Simulation summary

Calculations on a C atom (in C6H17N3Sn; bonded to 3 H and N; one of 5 alike) of the adsorbed product of the step O-Sn(NMe2)3* + H → O-Sn(NMe2)2(NMeCH2)* + H2 (earlier: Sn(NMe2)4 binds at O-H and loses NMe2 as HNMe2) on (101) face of alpha-cristobalite SiO2 carrying 4.9 hydroxyls per square nanometre as single silanols (θ = 0.61 nm⁻²) with r2SCAN ΔSCF on r2SCAN+rVV10 geometries (remark: its lab check passed, but had no case like this; the product may have lower forms) yield a C 1s BE (vs. E_vac of the adsorbate-free surface, one-point calibration to experiment) of 291.46 eV.